Simulation summary

With HSE06 hybrid DFT, we obtain for AgCdPS4 in I-4 a computed least direct gap of 3.64 eV.
With r2SCAN+D4, we obtain for Li<sub>2</sub>IBr in P4/nmm, no. 129 a computed least direct gap of 5.22 eV.
Calculations on PbZn5P2Br6 in Pm with HSE06 hybrid DFT yield a computed least direct gap of 2.71 eV.
With r2SCAN+rVV10, we obtain for CsAuO in I4/mmm, no. 139 a computed least direct gap of 1.55 eV.
With r2SCAN meta-GGA, we obtain for SrAc<sub>2</sub>O<sub>4</sub> in I-42d, no. 122 a computed least direct gap of 4.47 eV.
With r2SCAN meta-GGA, we obtain for KNaB2O4 in R3 a computed least direct gap of 4.85 eV.
Calculations on NaLiGa2Te4 in C2 with r2SCAN+rVV10 yield a computed least direct gap of 2.11 eV.
With HSE06 hybrid DFT, we obtain for GaGeTe<sub>2</sub> in R3m, no. 160 a computed least direct gap of 0.74 eV.
With HSE06 hybrid DFT, we obtain for MgAgAs-type ScAuSn a computed least direct gap of 1.68 eV.
With HSE06 hybrid DFT, we obtain for ZnIBr in P222<sub>1</sub>, no. 17 a computed least direct gap of 3.79 eV.
Calculations on RbLiMoO<sub>4</sub> in P3, no. 143 with r2SCAN+U yield a computed least direct gap of 4.73 eV.
Calculations on Zn<sub>2</sub>NF in I-42d, no. 122 with HSE06 hybrid DFT yield a computed least direct gap of 2.42 eV.
With HSE06 hybrid DFT, we obtain for ZnCN<sub>2</sub> in R3m, no. 160 a computed least direct gap of 4.68 eV.
Calculations on Na<sub>5</sub>LuW<sub>4</sub>O<sub>16</sub> in C2/m, no. 12 with HSE06 hybrid DFT yield a computed least direct gap of 6.44 eV.
With HSE06 hybrid DFT, we obtain for Li2C2 in Immm a computed least direct gap of 4.72 eV.
Calculations on BaZnAsF in P4/nmm, no. 129 with r2SCAN meta-GGA yield a computed least direct gap of 0.59 eV.